## GaAlN2 (P3m1)
PBEsol results
elastic constant C33: 383.3 GPa
elastic constant C44: 97.57 GPa
Poisson's ratio (Hill average): 0.258
Vickers hardness (empirical estimate): 17.06 GPa
longitudinal speed of sound in a polycrystal: 8.552 km/s
transverse speed of sound in a polycrystal: 4.881 km/s

## SnSe, two-dimensional (2D) nanosheet, on the lattice of GeSe
PBEsol results
mean distance to the nearest neighbour: 2.723 Å
height between the outermost atoms: 3.399 Å
mean distance from the Sn site to its 3 nearest neighbours: 2.847 Å

## 4H-RuBaO3 (#194), +3% biaxial strain in the (0001) plane
PBEsol results
mean in-plane stress, positive in tension: 6.675 GPa

## Pb3F5I (#36)
PBEsol results
mean electron mass: 0.81 electron masses